Simulation summary

Ba2 Ga1 Sb2 (space group Cmc21) by PBEsol => formation energy from the elements -0.8 eV/atom
Hf1 Ir2 Sc1 (space group P42/mmc), +3.6% uniaxial strain along [100], other dimensions held by PBEsol => computed band gap 0.0 eV
ordered In0.5Al0.5N (space group Pca21) by LDA => mh* (harmonic average over directions) 0.603 mₑ
Cu7In (space group Fm-3m) by LAK (remark: doubtful: it includes the strain energy of another functional's geometry) => formation energy from the elements 0.1 eV/atom
Pt5 W1 (space group P4/mmm), at 10 GPa by r2SCAN => density of states within about 0.2 eV of the Fermi energy 1.093 states/eV per atom
4H-germanium carbide (space group P63mc), -3% uniaxial strain along [0001] by evGW@r2SCAN => computed band gap 2.9 eV
Au1 Ti1 Zn2 (space group P4/mmm) by LDA => formation energy from the elements -0.3 eV/atom
Hg4 Mg1 S3 Te2 (space group R3m) by r2SCAN => ρ_calc 6.661 g/cm^3, average nearest-neighbor distance ⟨dNN⟩ 2.628 Å, lattice constant a 4.359 Å, c-axis lattice parameter 53.56 Å, average distance from the Hg site to its 4 nearest neighbors 2.660 Å